Computed values

Crystal  Case  Functional  Remark  Result
the reaction Rh(CH2CHCH2)3* → Rh(CH2CHCH2)2* + CH2CHCH2* on Rh(111) precovered with 3.8 NH per nm²  1.57 nm² cell  rev-vdW-DF2  this method missed its lab check on clean surfaces' barriers; only an estimate, as no saddle converged  ETS − EIS, with the adsorbed reactant as initial state 0.47 eV
In-Ga-Zn oxide (amorphous, 3:1:2 metal atomic ratio)  Ga atom (bonded to 5 O at 1.87 to 2.00 Å), defect-free, quenched sample 6  r²SCAN  such values missed their lab check; a learned potential made the glass  quadrupole interaction constant C_Q of the ⁷¹Ga nucleus 10.3 MHz; EFG asymmetry parameter η 0.40
noncentrosymmetric orthorhombic Pca2₁ polymorph of HfO2  (101) film at -2% biaxial strain  r2SCAN+rVV10  not checked against measurements  mean static dielectric constant at fixed strain 20.0; through-thickness static dielectric constant at fixed strain 20.7; orientationally averaged ε∞ 4.75; static k value along the long a-axis at fixed strain 18.2; κ along b (static, fixed strain) 20.6; static relative permittivity εr along the polar c-axis at constant strain 21.1
the third transition state in the aqueous cleavage of the B-O bond of B(OH)F-OSi(OH)3 (a cluster model of borosilicate glass) by water  3 further explicit waters, in pure water, associative path; at this point: H transfer  ωB97M-V/SMD//B3LYP-D4  -  B-O Wiberg bond order (bond to the leaving group) 0.58; central B atomic charge (IAO) 0.96 e; partial charge on the leaving oxygen from intrinsic atomic orbital analysis -0.83 e
acid dissociation equilibrium C2HF3O2 ⇌ H⁺ + C2F3O2⁻ in aqueous solution  ligand, in any protonation state: trifluoroacetate  DLPNO-CCSD(T)/CBS//B3LYP-D4 plus ωB97M-V/SMD solvation with no outer waters and a literature proton hydration energy  the same calculation in ωB97M-V/SMD missed its lab check; the method's mean absolute error on like measurements is 3.2 log units  ionisation constant pKa at 25 °C -0.6
silicon  silver–hydrogen defect pair (Ag_Si–H_i), charge -1, spin 1/2, about Cs symmetry, nucleus: Si with 3 Si at 2.31 to 2.32 Å and 1 Ag at 2.36 Å, 4.08 Å from the atom with the most spin  HSE06  not fully relaxed; rough, as it's sensitive to the k-mesh; the isotropic part lacks core polarization  ²⁹Si A-tensor principal component of least magnitude 12.4 MHz; ²⁹Si hyperfine parameter A2 (principal values ordered by magnitude) 13.7 MHz; largest-magnitude principal value of the ²⁹Si hyperfine tensor 14.4 MHz
missing oxygen atom in amorphous In-Ga oxide with an In-to-Ga atomic ratio of 2:1  180-atom sample no. 2  HSE06  a learned potential made the glass; not checked against measurements; the highest saddle's energy is only estimated  long-range Em from the lowest-energy site in the +2 charge state 1.29 eV
the second transition state in the aqueous cleavage of the Si-O bond of SiF3-OSi(OH)3 (a cluster model of SiO2) by OH⁻ with N(CH3)4⁺  3 further explicit waters, etchant at 1 mol/L, its parts already together, associative path; at this point: Si-O forms  ωB97M-V/SMD//B3LYP-D4  -  Si-O Wiberg bond order (bond to the leaving group) 0.61; central Si atomic charge (IAO) 1.98 e; partial charge on the leaving oxygen from intrinsic atomic orbital analysis -1.04 e; Wiberg bond order of the Si–O bond being formed 0.05